When neutral antisite palladium on the zinc sublattice ($\mathrm{Pd_{Zn}}$) (8-fold site) in HfPdZn$_{4}$ [#123] (24 atoms per supercell, pure elements as reference) is calculated with hybrid DFT (HSE06) (remark: doubtful: it includes the strain energy of another functional's geometry), the formation energy is -0.51 eV. When neutral antisite niobium on the germanium sublattice ($\mathrm{Nb_{Ge}}$) in Nb$_{3}$Ge$_{2}$ [#127] (30-site supercell, μ_Ge at the Ge-rich limit) is calculated with hybrid DFT (HSE06) (remark: doubtful: it includes the strain energy of another functional's geometry), the formation energy is 3.73 eV. We ran DFT (PBEsol) on a neutral vacancy on the lithium sublattice ($\mathrm{V_{Li}}$) in a sheet of LiH$_{2}$N (48 atoms per supercell, pure elements as reference) and found that its formation energy is 3.06 eV. We ran DFT (PBEsol) on a neutral vacancy on the copper sublattice ($\mathrm{V_{Cu}}$) in Pt$_{2}$Pd$_{9}$Cu [#123] (48 atoms per supercell, pure elements as reference) and found that its formation energy is 1.65 eV. We ran DFT (PBEsol) on a neutral Sn interstitial in Cs2SnZn2Te4 [P-1] (27-atom cell, from the pure elements) and found that its formation energy is 1.77 eV. When a neutral vacancy on the copper sublattice ($\mathrm{V_{Cu}}$) in Sc$_{3}$Cu$_{2}$Ga$_{9}$ [#71] (42 atoms per supercell, pure elements as reference) is calculated with DFT (PBEsol), the formation energy is 0.56 eV. We ran DFT (PBEsol) on a neutral Ni interstitial in Zr3Ti4NiSi8 [Pm] (32-atom cell, from the pure elements) and found that its formation energy is -0.56 eV. We ran hybrid DFT (HSE06) on neutral antisite gold on the scandium sublattice ($\mathrm{Au_{Sc}}$) in ordered Mg$_{1.5}$Zn$_{0.5}$ScAu [#115] (32 atoms per supercell, pure elements as reference) (remark: doubtful: it includes the strain energy of another functional's geometry) and found that its formation energy is 0.77 eV. We ran hybrid DFT (HSE06) on a neutral S vacancy (site 3 of 4) in NbMoS2Se2 [Pm] (24-atom cell, from the pure elements) (remark: doubtful: it includes the strain energy of another functional's geometry) and found that its formation energy is 3.55 eV. When a neutral Mg-on-Nb antisite in MgNbRuIr [F-43m] (32-atom cell, from the pure elements) is calculated with DFT (PBEsol) (remark: doubtful), the formation energy is 1.17 eV. When a neutral vacancy on the tungsten sublattice ($\mathrm{V_{W}}$) in ordered W$_{1.5}$Mo$_{1.5}$Al [#155] (32 atoms per supercell, pure elements as reference) is calculated with OFR2 (remark: doubtful: it includes the strain energy of another functional's geometry), the formation energy is 3.41 eV. We ran DFT (PBEsol) on a neutral vacancy on the iridium sublattice ($\mathrm{V_{Ir}}$) (site 2 of 2) in BaIr [#194] (32-site supercell, μ_Ir at the Ir-rich limit) and found that its formation energy is 1.41 eV. When neutral antisite niobium on the tantalum sublattice ($\mathrm{Nb_{Ta}}$) in ordered Ta$_{0.5}$Nb$_{0.5}$Mo$_{3}$ [#123] (32 atoms per supercell, pure elements as reference) is calculated with DFT (PBEsol), the formation energy is 0.12 eV. When a neutral O interstitial in Sr2TiGaO6 [Fm-3m] (30-atom cell, from the pure elements) is calculated with DFT (PBEsol), the formation energy is 1.16 eV. When a neutral vacancy on the tungsten sublattice ($\mathrm{V_{W}}$) in WTiC$_{2}$ [#25] (32 atoms per supercell, pure elements as reference) is calculated with r2SCAN+D3(BJ)-ATM+SOC (remark: doubtful: it includes the strain energy of another functional's geometry), the formation energy is 4.39 eV. When a neutral vacancy on the lutetium sublattice ($\mathrm{V_{Lu}}$) (site 1 of 4) in Ca$_{3}$Lu$_{4}$O$_{9}$ [#146] (32 atoms per supercell, pure elements as reference) is calculated with hybrid DFT (HSE06) (remark: doubtful: it includes the strain energy of another functional's geometry), the formation energy is 13.61 eV. When a neutral vacancy on the aluminum sublattice ($\mathrm{V_{Al}}$) (4-fold site) in La$_{2}$Zn$_{5}$Al$_{3}$ [#115] (40 atoms per supercell, pure elements as reference) is calculated with DFT (PBEsol), the formation energy is 1.29 eV. We ran DFT (r2SCAN) on the neutral silver self-interstitial ($\mathrm{Ag_{i}}$) in Ag$_{5}$InF$_{8}$ [#12] (28 atoms per supercell, pure elements as reference) (remark: doubtful: the cells may differ in a second way, such as a distortion that only some of them made, so their differences needn't come from the stated change) and found that its formation energy is 0.24 eV. When a neutral vacancy on the titanium sublattice ($\mathrm{V_{Ti}}$) in TiSnS$_{4}$ [#17] (24 atoms per supercell, pure elements as reference) is calculated with DFT (PBEsol), the formation energy is 5.20 eV. When a neutral Nb vacancy (site 2 of 5) in Nb11Mo [C2/m] (36-atom cell, Mo-rich) is calculated with DFT (r2SCAN), the formation energy is 3.07 eV. We ran r2SCAN+rVV10 on a neutral vacancy on the aluminum sublattice ($\mathrm{V_{Al}}$) in PtNi$_{3}$Al$_{4}$ [#139] (32 atoms per supercell, pure elements as reference) and found that its formation energy is 2.47 eV. When neutral antisite iron on the palladium sublattice ($\mathrm{Fe_{Pd}}$) in FePd$_{3}$ [#194] (24-site supercell, μ_Fe at the Fe-rich limit) is calculated with DFT (r2SCAN), the formation energy is 0.04 eV. We ran DFT (r2SCAN) on neutral antisite zinc on the cadmium sublattice ($\mathrm{Zn_{Cd}}$) in ordered Mg$_{0.25}$Cd$_{0.25}$Zn$_{0.5}$Se [#25] (32 atoms per supercell, pure elements as reference) and found that its formation energy is -0.14 eV. We ran MACE-MPA-0 (machine-learned potential) on a neutral As interstitial in Ga3AlP2As2 [Amm2] (32-atom cell, from the pure elements) and found that its formation energy is 2.80 eV.